Simulation summary

C₈H₄Cu₃N₇ (space group No. 15) by r²SCAN+rVV10 => K/G 2.62, longitudinal sound velocity 5.48 km/s, transverse sound velocity 2.76 km/s, average sound velocity 3.09 km/s, Debye characteristic temperature 416 K, minimum lattice thermal conductivity 1.2 W/(m·K)
Ga₂GeBr₆Cl₂ (space group No. 147) by r²SCAN+rVV10 => effective mass of electrons 0.54 m_e